DFT results

1. an isolated pair of neutral Ru and Pb atoms, lowest electronic state found, spin-unrestricted: scalar-relativistic MP2 (remark: less sure, as one determinant describes the pair poorly; unlike r2SCAN's) difference between the numbers of majority- and minority-spin electrons at 2.2 Å 0.00